[r2SCAN meta-GGA] trigonal BaScIrO₆ (space group #149), neutral iridium self-interstitial (Irᵢ), supercell of 27 atoms: maximum host-atom displacement Δr_max = 0.272 Å
[r2SCAN+SOC] monoclinic Au₂Cu₈Ge(110) (space group #12), 9.6 Å slab: surface energy = 1.41 J m-2
[GGA-PBEsol] Tl4Cr2F2ICl5 (space group C2/m): atomic volume = 24.9 A^3/atom
[r2SCAN meta-GGA] tetragonal MnNi₁₄Sn (space group #123), neutral oxygen interstitial (Oᵢ), supercell of 32 atoms: density of states within about 0.4 eV of the Fermi energy = 0.961 states/eV per atom, spin polarization near the Fermi level = -62.80 %, net spin magnetization integrated over the cell = 24.74 Bohr magnetons, highest spin magnetic moment among all atomic sites = 3.678 Bohr magnetons
[vdW-DF-C09] orthorhombic Y₄AsP₂Sb (space group #65) (remark: doubtful: it includes the strain energy of another functional's geometry): ΔH_mix relative to Y₄As₃Sb (Cmmm) and Y₄P₃Sb (Cmmm) = 17.32 meV atom⁻¹
[HSE06 hybrid DFT] tetragonal Zr₃TiN₄ (space group #139): theoretical Eg = 0.00 eV
[rMS-RPBEl] orthorhombic Ba₂Pd₃Ga₄Sn (space group #21), zinc at the gallium position (Zn_Ga) (site 1 of 3), 1/12 substitution (remark: doubtful: a reported test of magnetic order or of stability may not show what is said of it): density of states within about 0.4 eV of the Fermi energy = 0.504 states/eV per atom
[HSE06 hybrid DFT] tetragonal PtAu(110) (space group #129), 7.9 Å slab: density of states within about 0.2 eV of the Fermi energy = 0.484 states/eV per atom
[GGA-PBEsol] Cs2NaVI6 (space group P-3m1), neutral Cs interstitial, 30-atom cell: density of states within about 0.4 eV of the Fermi energy = 0.381 states/eV per atom, spin polarization near the Fermi level = 99.91 %, net spin magnetization integrated over the cell = 7 Bohr magnetons, highest spin magnetic moment among all atomic sites = 2.226 Bohr magnetons
[r2SCAN+SOC] TaNb7P8 (space group Cmm2), O substituting for P (site 3 of 5), 6.25% O: density of states within about 0.4 eV of the Fermi energy = 0.270 states/eV per atom
[r2SCAN meta-GGA] orthorhombic FeCo₅Ni₁₂ (space group #65), neutral cobalt vacancy (V_Co) (site 3 of 3), supercell of 36 atoms: density of states within about 0.4 eV of the Fermi energy = 0.908 states/eV per atom, spin polarization near the Fermi level = -70.34 %, net spin magnetization integrated over the cell = 39.84 Bohr magnetons, highest spin magnetic moment among all atomic sites = 3.147 Bohr magnetons
[HSE06 hybrid DFT] La3IrNi2Sn3 (space group P31m), neutral Sn vacancy, 27-atom cell, from the pure elements (remark: doubtful: it includes the strain energy of another functional's geometry): defect formation energy = 2.94 eV
[MACE-MPA-0 (machine-learned potential)] La6As2SbBi2P (space group C2/m): polycrystalline transverse sound velocity = 2.257 km s⁻¹, Debye temperature derived from elastic moduli = 233.3 K
[DD-r2SCANH] trigonal InGa₂AlSe₄ (space group #156): theoretical largest eigenvalue gap in the neighborhood of the Fermi level = 1.900 eV, theoretical E_LUMO − E_HOMO = 1.900 eV
[r2SCAN meta-GGA] YAu2Ga2 (space group I4/mmm), (100) surface, 4.0 Å film: average nearest-neighbor distance ⟨dNN⟩ = 2.654 Å, film thickness (nucleus to nucleus) = 2.667 Å, shortest interatomic distance = 2.562 Å
[r2SCAN+SOC] SrAu2Sn2 (space group P21/m), (010) surface, 9.2 Å film: WF = 3.94 eV